- Ag$_{2}$Te$_{2}$S (#12): r2SCAN+rVV10 lowest volume plasmon energy E$_{p}$ 15.16 eV, fraction of daylight transmitted by a 10-nm-thick film 65 %, spectral extent of optical hyperbolicity 0.00 eV
- Ru$_{5}$ZnSi$_{4}$ (#123): r2SCAN lowest volume plasmon energy E$_{p}$ 23.66 eV, spectral extent of optical hyperbolicity 0.00 eV
- Sc$_{2}$TaNbC$_{4}$ (#10): r2SCAN lowest volume plasmon energy E$_{p}$ 17.55 eV, spectral extent of optical hyperbolicity 0.00 eV
- Cm (#225): r2SCAN lowest volume plasmon energy E$_{p}$ 12.06 eV
- Ti$_{4}$PN$_{2}$ (#63): r2SCAN lowest volume plasmon energy E$_{p}$ 20.11 eV
- MgRh$_{4}$Zn$_{2}$Al (#123): r2SCAN lowest volume plasmon energy E$_{p}$ 17.03 eV
- Cu$_{3}$Ga (#139): r2SCAN lowest volume plasmon energy E$_{p}$ 15.31 eV, spectral extent of optical hyperbolicity 0.00 eV
- SrPt2As2 (P4/nmm): r2SCAN lowest volume plasmon energy E$_{p}$ 14.99 eV
- Mg$_{3}$Au (#185): r2SCAN lowest volume plasmon energy E$_{p}$ 9.90 eV
- CaCu (#194): r2SCAN+rVV10 lowest volume plasmon energy E$_{p}$ 2.89 eV, transparency bandwidth above the plasmon resonance 0.00 eV
- CaCo$_{2}$SiP (#107): r2SCAN lowest volume plasmon energy E$_{p}$ 16.78 eV
- titanium diphosphide (#62): r2SCAN lowest volume plasmon energy E$_{p}$ 20.56 eV, spectral extent of optical hyperbolicity 0.00 eV
- CaNi2H6 (P6/mmm): r2SCAN lowest volume plasmon energy E$_{p}$ 1.56 eV, interband absorption onset energy 0.47 eV, transparency bandwidth above the plasmon resonance 0.29 eV
- TaPt$_{6}$In (#123): r2SCAN lowest volume plasmon energy E$_{p}$ 23.86 eV, spectral extent of optical hyperbolicity 0.00 eV
- PaPt2Al (P63/mmc): r2SCAN lowest volume plasmon energy E$_{p}$ 15.22 eV, spectral extent of optical hyperbolicity 0.00 eV
- YRh$_{2}$P (#63): r2SCAN lowest volume plasmon energy E$_{p}$ 15.80 eV
- V-phase Ti$_{4}$Ni$_{4}$Si$_{7}$: r2SCAN lowest volume plasmon energy E$_{p}$ 19.50 eV, spectral extent of optical hyperbolicity 0.00 eV
- L10 silver antimony telluride: r2SCAN+rVV10 lowest volume plasmon energy E$_{p}$ 6.04 eV
- Ta3WMo (C2/m): r2SCAN lowest volume plasmon energy E$_{p}$ 14.84 eV
- Mg$_{3}$Pd$_{3}$Zn$_{2}$ (#71): r2SCAN lowest volume plasmon energy E$_{p}$ 13.98 eV
- CoGaAl$_{2}$ (#63): r2SCAN lowest volume plasmon energy E$_{p}$ 16.53 eV, spectral extent of optical hyperbolicity 0.00 eV
- cubic trivanadium silicide: r2SCAN lowest volume plasmon energy E$_{p}$ 20.01 eV
- V$_{5}$SiC$_{2}$ (#140): r2SCAN lowest volume plasmon energy E$_{p}$ 23.44 eV, spectral extent of optical hyperbolicity 0.00 eV
- Nb$_{4}$B$_{3}$C$_{2}$ (#63): r2SCAN lowest volume plasmon energy E$_{p}$ 22.90 eV, spectral extent of optical hyperbolicity 0.00 eV